First-principles data

Within PBE, the (0 1 0) facet of copper tin sulfide Cu2SnS3 (space group Cc, #9) (11.6 Å thick film) is found to have an average nearest-neighbour interatomic distance of 2.305 Å and a shortest interatomic distance d_min of 2.222 Å.